Computed values

We ran DFT (r2SCAN) on Mg5Zr [P-1] and found that its ρλ product along the least favorable axis is 18.2 ×10⁻¹⁶ Ω m².
When K2Sr2USe6 [C2/m] is calculated with r²SCAN+rVV10, the absolute value of the nuclear quadrupole coupling constant of strontium is 18.1 MHz, the position of the highest-frequency peak in the strontium NQR spectrum is 3.02 MHz, the V$_{zz}$ at the U nucleus is -1.46 ×10²¹ V/m² and the asymmetry parameter of the electric field gradient at U is 0.44.
We ran DFT (r2SCAN) on Rb$_{2}$Zr(IO$_{3}$)$_{6}$ [R$\bar{3}$] and found that its average Bader volume of Rb is 25.5 Å³, its average Bader volume of Zr is 10.1 Å³, its average Bader volume of I is 17.1 Å³ and its average Bader volume of O is 16.1 Å³.
We ran r²SCAN+rVV10 on Sr$_{8}$P$_{5}$I [I$\bar{4}$] and found that its formation energy is -1.40 eV per atom.
When Ge$_{4}$TeSe$_{3}$ [Pmn2$_{1}$] is calculated with r²SCAN+rVV10, the average Bader volume of Ge is 19.5 Å³, the average Bader volume of Te is 31.9 Å³ and the average Bader volume of Se is 27.9 Å³.
We ran DFT (r2SCAN) on Y$_{2}$Si$_{3}$ [Imm2] and found that its elastic shear modulus is 46.1 GPa, its Young's modulus is 117 GPa, its Poisson's ratio (μ) is 0.26, its density is 4.05 g/cm^3, its bulk modulus under hydrostatic loading is 81.0 GPa and its elastic anisotropy index Aᵁ is 0.63.
We ran r²SCAN+rVV10 on Sr$_{3}$SeS$_{2}$ [Immm] and found that its elastic shear modulus is 34.2 GPa, its Young's modulus is 83.9 GPa, its Poisson's ratio (μ) is 0.23, its density is 3.97 g/cm^3, its bulk modulus under hydrostatic loading is 51.5 GPa and its elastic anisotropy index Aᵁ is 0.60.
When Mo$_{3}$CrB$_{4}$ [Amm2] is calculated with DFT (r2SCAN), the ε″ (interband, 3 eV) is 14 and the ε″ (interband, 5 eV) is 15.
We ran DFT (r2SCAN) on ScFeNi2C [P4/mmm] and found that its N(E$_{F}$) is 0.51 per eV per atom.
We ran DFT (r2SCAN) on MnPd$_{8}$Te$_{2}$ [C2/m] and found that its largest local spin moment inside an integration sphere is 4.26 μ_B.
We ran DFT (r2SCAN) on CaAuGe2 [Cmcm] and found that its cell volume per atom is 21.4 Å³ per atom.
We ran DFT (r2SCAN) on Ti8MoBi2 [C2/m] and found that its Ti 3d projected DOS at the Fermi level (states/eV per Ti atom) is 0.69, its Mo 4d projected DOS at the Fermi level (states/eV per Mo atom) is 0.26, its Bi 6s projected DOS at the Fermi level (states/eV per Bi atom) is 0.011 and its Bi 6p projected DOS at the Fermi level (states/eV per Bi atom) is 0.083.
When Zr$_{3}$FeSi$_{3}$ [C2/m] is calculated with DFT (r2SCAN), the logarithmic volume derivative of the magnetic moment is 2.25 and the bulk modulus under hydrostatic loading is 147 GPa.
When Ca$_{4}$CuIn$_{3}$ [P4/mmm] is calculated with DFT (r2SCAN), the unscreened Drude plasma energy is 5.65 eV, the lowest bare plasma energy over all polarisations is 5.02 eV, the lowest plasmon energy ħω_pl is 10.73 eV, the Q$_{LSP}$ (−ε′/ε″) at 633 nm is 0.88, the total solar absorptance of an opaque surface is 32 % and the visible light transmittance of a 10 nm film is 42 %.
When Cs$_{3}$ThU$_{2}$O$_{9}$ [P3m1] is calculated with r²SCAN+U, the saturation magnetisation μ_0M_s is 0.044 T.
We ran DFT (r2SCAN) on LaIn$_{2}$ [Imma] and found that its elastic shear modulus is 32.7 GPa, its Young's modulus is 82.4 GPa, its Poisson's ratio (μ) is 0.26, its density is 7.17 g/cm^3, its bulk modulus under hydrostatic loading is 57.0 GPa and its elastic anisotropy index Aᵁ is 0.28.